First-principles data

[DFT (PBEsol)] Au lattice diffusion in face-centred cubic Rh (remark: the same calculation in r2SCAN missed its lab check): E(substitutional Au) − E(most stable Au state there) = 0.00 eV, energy of the Au–vacancy complex on Rh sites above the most stable Au configuration there = 1.79 eV